Simulation summary

crystal  system  theory  remark  result
a-SiO2 surface at a coverage of 4.1 OH/nm²  band of the N-C stretch of CH2 bonded to C and N (mixed with the N-C stretch of CH3 bonded to N; one mode per cell) at the reacting site after the step (O)2Hf(NEtMe)2* + H2O → (O)2Hf(NEtMe)(OH)* + HNEtMe (earlier: Hf(NEtMe)4 binds at O-H and loses NEtMe as HNEtMe, then the grafted group loses NEtMe as HNEtMe to another O-H), 1.5 nm² supercell  rev-vdW-DF2  one small patch, and a learned potential made the glass; the product may have lower forms  average length of the stretching bonds 1.470 angstrom
otherwise H-terminated Si(110)  band of the Si-H stretch of SiH bonded to three Si (one mode per cell) beside the reacting site before the step Si2H6(g) → SiH3* + SiH3* (at two bonded surface atoms (bare Si and bare Ge)), 1.3 nm² supercell  r2SCAN+rVV10  -  average length of the stretching bonds 1.496 angstrom; bond-projected interatomic force constant in Cartesian coordinates 15.7 eV/Å²
β-phase Si3N4 (0001) surface with areal densities of 6.0 NH2/nm² and 6.0 NH/nm²  band of the antisymmetric N-H stretch of weakly hydrogen-bonded NH2 bonded to Si (one mode per cell) at the reacting site after the step N-HfCl3* + N2H4 → N-HfCl2(NHNH2)* + HCl (earlier: HfCl4 binds at N-H and loses Cl as HCl), 1.5 nm² supercell  r2SCAN+rVV10  the product may have lower forms  average length of the stretching bonds 1.010 angstrom; bond-projected interatomic force constant in Cartesian coordinates 42.0 eV/Å²; H···Cl/N H-bond length 2.43 angstrom
a-InGaZnO4 surface at a coverage of 6.9 OH/nm²  band of the antisymmetric C-H stretch of CH3 bonded to Al (4 modes per cell) at the reacting site after the step O-H* + AlMe3 → O-AlMe2* + CH4, 1.2 nm² supercell  r2SCAN+rVV10  one small patch, and a learned potential made the glass; the product may have lower forms  average length of the stretching bonds 1.097 angstrom; bond-projected interatomic force constant in Cartesian coordinates 29.3 eV/Å²